compound  case  functional  remark  ¹⁷O isotropic hfcc [MHz]  smallest-magnitude principal value of the ¹⁷O hyperfine tensor [MHz]  principal ¹⁷O HFCC (middle in magnitude) [MHz]  largest-magnitude principal component of the oxygen-17 hyperfine interaction [MHz]
amorphous InGaZnO4 of low density (5.53 g/cm³)  O atom (neighbours Ga at 1.88 Å (which has 3 O), Ga at 1.89 Å (4 O), In at 2.20 Å (5 O); 2.45 Å from the defect) at an O vacancy (charge +1; the missing O was bonded to 2 In and 2 Ga; nearest metals Ga at 1.9 Å, In at 2.1 Å, Ga at 2.5 Å, In at 2.6 Å and Ga at 3.4 Å)  HSE06 on r2SCAN geometries  not checked against measurements; a learned potential made the glass; this form is never the stable one in HSE06  -45.4  -36.1  -36.4  -63.6